Q: What does r2SCAN+rVV10 give for Ag$_2$BaSnS$_4$ (space group I222, no. 23)?
A: The calculated density is 5.04 g/cm3, the decomposition energy (negative if stable) is -30 meV/atom and the cohesive energy (E$_{coh}$) is 3.97 eV/atom.
In experiments on it, the density is 5.003 g/cm³ (orthorhombic, single crystal, X-ray density).

Task: estimate the r2SCAN+rVV10 result for Ba$_2$Ca$_2$As$_2$O (space group I4/mmm, no. 139).
Answer: calculated density 4.65 g/cm3, decomposition energy (negative if stable) -70 meV/atom and cohesive energy (E$_{coh}$) 4.55 eV/atom